Computed values

According to r2SCAN, indium manganite (space group P6$_{3}$/mmc, #194) has an elongation of the equilibrium shape of 1.56, a flatness of the equilibrium shape of 1, a share of the equilibrium shape on its main form of face of 52 %, a mean surface energy of the equilibrium shape of 1.14 J/m², a formation energy of a 5 nm particle of -1.858 eV per atom and a sphericity of the equilibrium shape of 0.91.
At the r2SCAN level, ordered Hf$_{2.5}$Zr$_{0.5}$N$_{2}$ (space group C2/m, #12) shows an elongation of the equilibrium shape of 1.03, a flatness of the equilibrium shape of 1.028, a share of the equilibrium shape on its main form of face of 60 %, a mean surface energy of the equilibrium shape of 1.77 J/m², a formation energy of a 5 nm particle of -1.314 eV per atom and a sphericity of the equilibrium shape of 0.84.
At the r2SCAN level, α-quartz-type gallium arsenate (space group P3$_{1}$21, #152) shows an elongation of the equilibrium shape of 1.01, a flatness of the equilibrium shape of 1, a share of the equilibrium shape on its main form of face of 83 %, a mean surface energy of the equilibrium shape of 0.78 J/m², a formation energy of a 5 nm particle of -1.556 eV per atom and a sphericity of the equilibrium shape of 0.86.
At the r2SCAN+rVV10 level, Cu$_{2}$BeGeSe$_{4}$ (space group I-42m, #121) shows an elongation of the equilibrium shape of 1.04, a flatness of the equilibrium shape of 1, a share of the equilibrium shape on its main form of face of 26 %, a mean surface energy of the equilibrium shape of 0.61 J/m², a formation energy of a 5 nm particle of -0.327 eV per atom and a sphericity of the equilibrium shape of 0.97.
According to r2SCAN+rVV10, spinel trinickel tetrasulfide (remark: with most of the surface rearranged) has an elongation of the equilibrium shape of 1, a flatness of the equilibrium shape of 1, a mean surface energy of the equilibrium shape of 0.949 J/m² and a formation energy of a 5 nm particle of -0.393 eV per atom.
According to r2SCAN, TiVGaN (space group P-3m1, #164) has an elongation of the equilibrium shape of 1.47, a flatness of the equilibrium shape of 1, a share of the equilibrium shape on its main form of face of 50 %, a mean surface energy of the equilibrium shape of 1.94 J/m², a formation energy of a 5 nm particle of -0.897 eV per atom and a sphericity of the equilibrium shape of 0.92.
At the r2SCAN level, CaIr6Si4 (space group P-6m2) shows an elongation of the equilibrium shape of 1, a flatness of the equilibrium shape of 1.129, a mean surface energy of the equilibrium shape of 2.09 J/m², a formation energy of a 5 nm particle of -0.575 eV per atom and a sphericity of the equilibrium shape of 0.95.
At the r2SCAN+rVV10 level, GaSn$_{2}$As (space group I-42d, #122) shows an elongation of the equilibrium shape of 1.02, a flatness of the equilibrium shape of 1, a mean surface energy of the equilibrium shape of 0.681 J/m², a formation energy of a 5 nm particle of 0.092 eV per atom and a sphericity of the equilibrium shape of 0.93.